Computed values

r2SCAN run on barium indate (space group I-42m) finished: electronic permittivity = 4.14, ionic permittivity = 12.1, refractive index = 2.04, birefringence = 0.032, reflectance below the gap = 0.116, electronic polarisability = 19.1 Å³ per formula unit